When R-3m Bi2GeTe4(0001) on C2/m As2Te3(001), fit 2 is calculated with r2SCAN+rVV10, the work of separation is 0.308 J/m², the shortest distance across is 3.32 Å and the interface dipole is -0.0834 eV.

We ran r2SCAN on Fe4Si [I4/m] and found that its formation energy is -0.12 eV per atom.

We ran r2SCAN+rVV10 on orthorhombic LaRh(001) on top of cubic ErAuSn(110), coincidence cell 2 (remark: this method failed a lab check: work of separation) and found that its work of separation is 2.23 J/m².

When hexagonal LaGa2(0001) on top of hexagonal CaP(10-10) is calculated with r2SCAN+rVV10, the shortest distance across is 2.44 Å and the interface dipole is 1.56 eV.

We ran r2SCAN+rVV10 on R-3 ZnPdF6(0001) on R-3c IrF3(0001), fit 2 and found that its shortest distance across is 1.97 Å.

When orthorhombic PtSi(100) on top of orthorhombic As2SO6(001) is calculated with r2SCAN+rVV10 (remark: this method failed a lab check: work of separation), the work of separation is 0.415 J/m².

When the junction between β-Al0.75In0.5Ga0.75O3 and β-Ga2O3, pseudomorphic on β-Al0.75In0.5Ga0.75O3(−201) is calculated with a dielectric-dependent hybrid with spin–orbit coupling (remark: this method failed a lab check: barrier for holes), the hole barrier from the first layer into the second is 0.195 eV.

We ran r2SCAN+rVV10 with HSE06 band edges on a hexagonal NbAu2(11-20)/cubic BN(100) Schottky contact (remark: this method failed a lab check: a barrier's change between two metals on one substrate) and found that its electron barrier is 2.62 eV and its hole barrier is 3.18 eV.